| compound | case | theory | remark | result |
|---|---|---|---|---|
| step in which surface-bound Al(N(CH₃)₂)3 and TiBr₄ react to leave Al(N(CH₃)₂)3Br and TiBr₃ bound to the aluminum-terminated (110) face of gamma-TiAl | - | harmonic transition-state theory on rev-vdW-DF2 | this method missed its lab check on barriers; the program warned about an electronic state | log10 of the site-normalized forward rate constant in s⁻¹ at unit coverages, 200 °C 2.7; log10 of the site-normalized forward rate constant in s⁻¹ at unit coverages, 300 °C 4.5; log10 of the site-normalized forward rate constant in s⁻¹ at unit coverages, 400 °C 5.8; log10 of the reverse rate constant in s⁻¹ at 300 °C, per site at unit coverages 7.7 |
| adsorbed HF + adsorbed O → adsorbed OH + adsorbed F over Ru(0001) | - | rev-vdW-DF2 | this method missed its lab check | Ea relative to separately adsorbed reactants 0.14 eV |
| ligand substitution [Fe(H₂O)₆]³⁺ + C₂H₄NO₂⁻ → [Fe(C₂H₄NO₂)(H₂O)₄]²⁺ + 2 H₂O in water | ligand, in any protonation state: acetohydroxamate | ωB97M-V/SMD//B3LYP-D4 with no outer waters | this method missed its lab check; the method's mean absolute error on like measurements is 8.1 log units | log₁₀ K_bind (25 °C) 30.1; standard Gibbs free energy of reaction at 25 °C -171.9 kJ/mol |
| amorphous InGaZnO4 | In atom (neighbours O at 2.06, 2.08, 2.16, 2.28 and 2.38 Å; H at 2.35 Å; nearest metal Zn at 3.18 Å; 2.35 Å from the defect) at interstitial H (charge 0; as H on metal; nearest metals Zn at 1.7 Å, Zn at 1.8 Å, In at 2.4 Å, Zn at 2.5 Å and In at 3.2 Å) | HSE06 on r²SCAN geometries | a learned potential made the glass; this form is never the stable one in HSE06 | s contribution to the local spin moment in the PAW sphere -0.006 electrons; l = 1 projected spin population in the atom's PAW augmentation sphere -0.006 electrons; d contribution to the atomic spin moment inside the PAW sphere 0.000 electrons |